Computed values

| crystal | method | result |
|---|---|---|
| Σ75 (7-51)[11-2] symmetric tilt grain boundary in bcc Mo | r²SCAN | nearest-neighbor Mo-Mo distance (shortest) 2.38 Å |
| the (111)[1-10] symmetric tilt grain boundary in C11b MoSi2 | r²SCAN | nearest-neighbor Mo-Mo distance (shortest) 3.14 Å; d_min(Mo-Si) 2.42 Å; nearest-neighbor Si-Si distance (shortest) 2.37 Å |